{"compound": "Cu3AsTe4", "space_group": "I-42m, tetragonal", "system": "+2% uniaxial strain along [100], other dimensions held", "method": "HSE06", "density of states within about 0.2 eV of the Fermi level [states/eV per atom]": 0.148}
{"compound": "fluorite-type NiSi2", "system": "+2.25% biaxial strain in the (110) plane", "method": "TPSS", "density of states within about 0.2 eV of the Fermi level [states/eV per atom]": 0.318, "mean Fermi velocity [10⁵ m/s]": 6.369, "energy relative to the unstrained cell [meV/atom]": 8.920, "mean in-plane stress, positive in tension [GPa]": 4.938}
{"compound": "TiWSSe3", "space_group": "P3m1, trigonal", "method": "LDA", "density of states within about 0.2 eV of the Fermi level [states/eV per atom]": 0.336}
{"compound": "MgNi2Al intermetallic", "space_group": "P4/mmm, tetragonal", "system": "+1.5% uniaxial strain along [110]", "method": "WC", "density of states within about 0.2 eV of the Fermi level [states/eV per atom]": 0.537, "mean Fermi velocity [10⁵ m/s]": 4.963}
{"compound": "titanium gallium carbide (Ti2GaC)", "space_group": "R3m, rhombohedral", "method": "LDA", "density of states within about 0.2 eV of the Fermi level [states/eV per atom]": 0.338, "mean Fermi velocity [10⁵ m/s]": 4.321}
{"compound": "NbRu3 intermetallic", "space_group": "P6_3/mmc, hexagonal", "system": "on the lattice of WRu3", "method": "MS0", "density of states within about 0.2 eV of the Fermi level [states/eV per atom]": 1.316}
{"compound": "Sc4PSe3", "space_group": "Pm-3m, cubic", "system": "-1% biaxial strain in the (111) plane", "method": "WC", "remark": "doubtful", "density of states within about 0.2 eV of the Fermi level [states/eV per atom]": 0.462}
{"compound": "Cd2SSe", "space_group": "I4_1/amd, tetragonal", "system": "+1.5% biaxial strain in the (001) plane", "method": "PBEsol", "density of states within about 0.2 eV of the Fermi level [states/eV per atom]": 0.228, "energy relative to the unstrained cell [meV/atom]": 3.947, "mean in-plane stress, positive in tension [GPa]": 1.930}